## tetragonal AlGeW₄ (I422)
PET-OMAD-S (machine-learned potential) results
bulk elastic modulus: 250 GPa

## orthorhombic HfTaZn (Fmmm)
MACE-MPA-0 (machine-learned potential) results
bulk elastic modulus: 134 GPa

## tetragonal ordered Cs₁.₅K₀.₅Se (P4̄m2)
GGA-PBEsol results
bulk elastic modulus: 14 GPa

## monoclinic AlNbO₄ (P2/c)
PET-OMAD-S (machine-learned potential) results
bulk elastic modulus: 204 GPa

## Heusler AlHfPd₂ (Fm3̄m)
PET-OMAD-S (machine-learned potential) results
bulk elastic modulus: 158 GPa

## trigonal S₂Se₂WZr (P3m1)
rVV10 results
bulk elastic modulus: 47 GPa

## hexagonal La₂O (P6₃mc)
HSE results
bulk elastic modulus: 52 GPa

## hexagonal Al₃RuSn₂Ti₃ (P6̄2m)
MACE-MPA-0 (machine-learned potential) results
bulk elastic modulus: 102 GPa